DFT results

1. isolated Zr atom on a suspended pristine 1H-NbS₂ monolayer, where it lands: rev-vdW-DF2 q_Bader(Zr) 1.62 e, Hirshfeld moment on Zr 0.00 μB, net spin moment 0 μB, distance of closest approach between Zr and S atoms 2.35 angstrom, distance of closest approach between Zr and Nb atoms 3.17 angstrom
2. monoclinic ZrO2 in P21/c, Te on O's site, charge 0, on the O site with 3 Zr at 2.05 to 2.16 Å: r2SCAN mean Bader charge per atom for 2 Zr atoms lying 2.6 Å from the defect center 2.46 e, atoms-in-molecules (AIM) charge of one oxygen atom 2.7 Å from the defect's center -1.31 e, atoms-in-molecules (AIM) charge of one zirconium atom 2.8 Å from the defect's center 2.54 e, atoms-in-molecules (AIM) charge of one oxygen atom 2.8 Å from the defect's center -1.30 e, mean Bader charge per atom for 3 O atoms lying 2.9 Å from the defect center -1.36 e, atoms-in-molecules (AIM) charge of one zirconium atom 2.9 Å from the defect's center 2.60 e
3. GaN in P63mc, Zr on Ga's site at the I2 stacking fault on (0001), charge +1: r2SCAN Bader charge of Zr at the site nearest the fault plane 2.30 e, d_min(Zr–X) at the site nearest the fault plane, X = any neighboring atom 2.05 angstrom, net atomic charge of Zr from Bader analysis, far from the fault 2.32 e, dNN(Zr) far from the fault 2.052 angstrom
4. silanol-terminated α-quartz SiO₂(0001) slab (geminal SiOH: 9.7 nm⁻²), Zr atom (bonded to 4 Cl, and to 2 O of the surface) of intact adsorbed ZrCl4, coverage 0.70 per nm²: r²SCAN on r²SCAN+rVV10 geometries Zr Bader charge (ground state) 2.45 e, Bader charge of Zr with the core hole (hole charge included) 2.40 e, adsorbate's uptake of Bader electrons in response to core ionisation (overstates the charge transfer) 0.18